Simulation summary

- Hf at the (11-22)[1-100] symmetric tilt grain boundary in hcp Ru, one solute atom per 0.95 nm²: r²SCAN (remark: not checked against measurements; the host has moments that may be an artifact) E(solute at its most stable site on either fracture surface) − E(solute on a substitutional site in bulk Ru) -1.11 eV
- Ag at the coincidence interface of Ru(0001) with Si-terminated 3C-SiC(111), one solute atom per 0.76 nm², matched at 4:3 surface cells, rotated by 30°, SiC strained by 1.4% and 1.4%: r²SCAN (remark: not checked against measurements; an idealized interface, with no sites tried inside the SiC; includes a transfer of charge that parted faces wouldn't have) free-surface segregation energy of a solute from a substitutional site in bulk Ru to the SiC fracture surface (negative if bound) -1.87 eV